First-principles data

1. α-hafnium nitride bromide, two-dimensional crystal, number of layers: 2: r2SCAN+rVV10 E_vac − E_CBM 3.87 eV
2. trigonal Sn₂NiAg (space group P3̄m1, No. 164): PET-OMAD-S (machine-learned potential) atomic volume 19.3 Å³/atom